crystal  system  method  remark  reaction enthalpy at 298 K [kJ/mol]
metathesis reaction BBr3 + AlH3 → BHBr2 + AlH2Br in the gas phase  -  CCSD(T)//ωB97X-D3(BJ)  not checked against measurements  -100.3
AlH(CH3)2 + SiHCl3 → Al(SiCl3)(CH3)2 + H2 (silylation, gas phase)  -  PBE0-D3(BJ)//ωB97X-D3(BJ)  not checked against measurements  -12.5
the gas-phase reaction Al(acac)I2 → AlI2 + acac  acac: acetylacetonate  r²SCAN-D4//PBE0-D3(BJ)  not checked against measurements  545.6
the gas-phase ligand exchange SiF4 + Si2H6 → SiHF3 + SiH3SiH2F  -  PBE0-D3(BJ)//ωB97X-D3(BJ)  not checked against measurements  27.9